Computed values

With LDA, we obtain for TiVS2Se2 (P-3m1) (on the lattice of HfVS2Se2) a density of states within about 0.2 eV of the Fermi energy of 0.515 states/eV per atom, a spin polarization near the Fermi level of 4.11 %, a largest atomic spin magnetic moment of 0.531 μB, a magnetocrystalline anisotropy constant K (K > 0 for an easy axis) of -0.078 MJ/m³ and an orbital moment m_orb of the most strongly magnetic element of -0.004 μB.
Calculations on Sn6Ge5C (P3m1) with r2SCAN yield a volume per atom of 26.5 Å³/atom.
With PBEsol, we obtain for TaNbZn₄Tl₂ (P4/mmm) (+0.5% isotropic strain within the (110) plane) a volume per atom of 16.9 Å³/atom.
With SOGGA, we obtain for MgCdSe₂ (Amm2) (+0.5% isotropic strain within the (100) plane) a volume per atom of 28.0 Å³/atom.